First-principles data

| Compound | Symmetry | Theory | Remark | Result |
|---|---|---|---|---|
| Mg2Al3CrS8 | R-3m | r²SCAN | - | mean Cr spin moment together with the spin it induces in its surroundings 3 μB |
| monoclinic FeRuSb4 | P2/m | r²SCAN | With all its spins parallel, the crystal lies 41 meV per spin above this order in r2SCAN, which is far less than in the model. So its spins don't follow the model, and none of these values can be relied on | mean Fe spin moment together with the spin it induces in its surroundings 1.07 μB |